Simulation summary

crystal  space group  system  theory  remark  result
NaCu2N  P4/mmm  -  r2SCAN meta-GGA  doubtful: the cell and its end members may not have kept one structure  energy of mixing ΔE_mix (reference states: Cu₃N and Na₃N, both in space group Pm-3m) -179.7 meV atom⁻¹
Pt₃Mn(0001) surface  P6₃/mmc, hexagonal  11.2 Å film  PBEsol+DMFT  -  largest local d moment surviving at long times in the paramagnet 4.088 Bohr magnetons; max. d-shell μ_inst 4.169 Bohr magnetons
Hf₂Sb(001) surface  I4/mmm, tetragonal  14.2 Å film  r2SCAN meta-GGA  -  mean NN distance 3.002 Å; slab thickness d between the centres of the outermost atoms 12.44 Å; shortest interatomic distance 2.981 Å
Al₄CuAg₂  R3m, rhombohedral  -  DFT (PBEsol)  -  D(E) averaged from about 0.4 eV below to about 0.4 eV above EF 0.340 states/eV per atom
GeSi₄C₄Sn  Cm, monoclinic  -  HSE06 hybrid DFT  -  D(E) averaged from about 0.4 eV below to about 0.4 eV above EF 0.081 states/eV per atom
AuInSn  F-43m  Zn substituting for In, 1 in 8  r2SCAN meta-GGA  doubtful  D(E) averaged from about 0.4 eV below to about 0.4 eV above EF 0.299 states/eV per atom
PtMoVTi  F-43m, cubic  -  r2SCAN meta-GGA  -  E_f -0.49 eV per atom
AlGa₂Pd₄Ca(10-10) surface  R-3m, rhombohedral  6.2 Å film  AM05  doubtful: it includes the strain energy of another functional's geometry  surface energy 1.46 J m-2
sodium trithiophosphate  Cmc2₁, orthorhombic  Oᵢ⁰ center, 32-atom cell, from the pure elements  r2SCAN meta-GGA  -  formation energy -0.94 eV
Cu₂TiZrSi₄  P4mm, tetragonal  V_Zr⁰ center, 32-atom cell  DFT-LDA  -  D(E) averaged from about 0.4 eV below to about 0.4 eV above EF 0.417 states/eV per atom
La3Pd2CuAl3  P-62m  (10-10) surface, 12.5 Å film  r2SCAN+SOC  doubtful: it includes the strain energy of another functional's geometry  surface energy 1.15 J m-2
AlGaInSb₃  Pm, monoclinic  Pb_Al center (site 2 of 2), 1 in 4  AM05  doubtful: it includes the strain energy of another functional's geometry  ΔE_sub 0.78 eV